First-principles data

Task: estimate the GGA-PBEsol result for Sb grain-boundary diffusion in fcc Ir along the Σ5 (210)[001] symmetric tilt boundary (remark: the same calculation in r2SCAN missed its lab check).
Answer: segregation energy relative to the most stable site in bulk Ir (negative = favourable) -1.26 eV